First-principles data

[r²SCAN] AgRu(PO4)2 [C2/m, No. 12], 99Ru Mössbauer spectrum: Ru IS vs. Ru metal = -0.16 mm/s, Ru quadrupole interaction eQV_zz = -0.57 mm/s, EFG tensor eigenvalue V_zz for Ru = -7.30 ×10²¹ V/m², Ru-site field-gradient asymmetry parameter = 0.84
[r2SCAN+U] FrCo2F6 [Imma]: mean Bader basin volume V_Bader of Fr = 40.4 Å^3, mean Bader basin volume V_Bader of Co = 8.1 Å^3, mean Bader basin volume V_Bader of F = 14.1 Å^3
[r²SCAN] Rh-Ir-Cu compound Rh4IrCu [C2/m, No. 12]: E_f = 0.0 eV per atom
[r2SCAN+U shifted to the HSE06 gap] La7Mo7O30 (lanthanum molybdenum oxide) [R-3, No. 148]: n_o(589 nm) = 2.21, n (E ∥ c, λ = 589 nm) = 2.45
[r2SCAN+rVV10 shifted to the HSE06 gap] Cs2ZnTe2 (cesium zinc telluride) [Ibam, No. 72]: long-wavelength index of refraction = 2.19, electronic part of the relative permittivity (ε_el) = 4.79, index of refraction n for 589 nm light = 2.34, long-wavelength birefringence = 0.116, optical birefringence at 589 nm = 0.143, V_d = 10
[r²SCAN] SrPtGeO5 [C2/c, No. 15]: size of the Ge NMR quadrupolar coupling C_Q = 11.5 MHz, highest ν_NQR(Ge) = 1.91 MHz
[r2SCAN + SOC] Co10B3Sb [Fm-3m, No. 225]: spin part of the magnetisation = 0.86 T
[r²SCAN] Co-Pd compound Co7Pd [P-6m2, No. 187]: nearest-neighbour spacing d(Co–Co) = 2.44 Å, distance between the nearest cobalt and palladium atoms = 2.53 Å
[r²SCAN] LaMnGe3 (lanthanum manganese germanide) [I4mm, No. 107] (remark: metallic, and in good metals electrons carry most of the heat): ratio of bulk modulus to shear modulus = 1.96, longitudinal wave speed c_L = 4.22 km s⁻¹, shear sound velocity = 2.33 km s⁻¹, v_m = 2.59 km s⁻¹, Debye temperature θ_D = 284 K, minimum phonon thermal conductivity = 0.67 W/(m·K)
[r2SCAN+rVV10] CsNpPuCl6 (cesium neptunium plutonium chloride) [C2/c, No. 15]: distance between the nearest neptunium and chlorine atoms = 2.74 Å, distance between the nearest plutonium and chlorine atoms = 2.81 Å, distance between the nearest cesium and chlorine atoms = 3.41 Å
[r2SCAN+rVV10] Cs3Ag2CaBr9 [P-3m1]: Ag 4d contribution to N(E_F) in states per eV per Ag atom = 0.57, Ca 3d contribution to N(E_F) in states per eV per Ca atom = 0.077, Br 4p contribution to N(E_F) in states per eV per Br atom = 0.31
[r²SCAN] Ba2Au2SnP (barium gold tin phosphide) [P-6m2, No. 187]: Re ε_r at 633 nm wavelength = 1.1, ε″(633 nm) = 11